Calculated properties

We ran RPBE on a (111)-oriented surface of fluorite-type PtAl₂ (10.2 Å film) (remark: doubtful: it includes the strain energy of another functional's geometry) and found that its surface energy γ is 1.1 J/m2. When a 2D sheet of MoSSe (P3̄m1) (2 layers) is calculated with PBE+D3(BJ), the electron affinity χ is 4.6 eV. When TaNbP₂ (tantalum niobium phosphide) (Cm) is calculated with DFT (LDA) (remark: doubtful: it includes the strain energy of another functional's geometry), the ΔH_f is -1.1 eV per atom. When the (010) surface of AlBNP (Cm) (4.6 Å film) is calculated with DFT-PBE, the vacuum work function is 4.3 eV. We ran SCAN on KNaPd₄O₆ (potassium sodium palladium oxide) (R3m) (remark: doubtful: it includes the strain energy of another functional's geometry) and found that its mixing energy relative to KPd₂O₃ and NaPd₂O₃ in the R3̄m structure is 14.40 meV/atom. We ran DFT-PBE on a (110)-oriented surface of ZrTiN₂ (zirconium titanium nitride) (P4/mmm) (6.7 Å film) and found that its surface energy γ is 1.2 J/m2. When a 2D sheet of CdSiSeTe₂ (R3m) (1 layer) is calculated with rev-vdW-DF2, the density of states within about 0.2 eV of the Fermi energy is 0.378 states/eV per atom. When neutral Nᵢ in CaF2-type NiSi₂ (24-atom cell, Si-rich) is calculated with DFT-PBE, the ΔE_f is 1.7 eV. We ran DFT-PBEsol on a (010)-oriented surface of GeSi₂N₄ (P2₁/m) (7.4 Å film) and found that its mean NN distance is 1.708 Å, its slab thickness d between the centres of the outermost atoms is 6.519 Å and its separation of the closest pair of atoms is 1.610 Å. We ran DFT (LDA) on a (111) film of CeSn3 (about 8 Å thick, with Y for the outermost Ce) and found that its density of states within about 0.2 eV of the Fermi energy is 0.914 states/eV per atom, its spin polarisation of the electronic states near the Fermi level is 50.74 % and its largest local magnetic moment (spin contribution) is 0.805 μB. When HfAlN₂ (hafnium aluminum nitride) (P3̄m1) is calculated with DFT-PBE, the mean atomic volume is 10 Å³/atom. We ran DFT-PBE on In substituting for Bi in Au4PbBi (I-4m2) (under -0.8% of biaxial strain in the (001) plane, 1 in 4) and found that its density of states within about 0.4 eV of the Fermi energy is 0.324 states/eV per atom.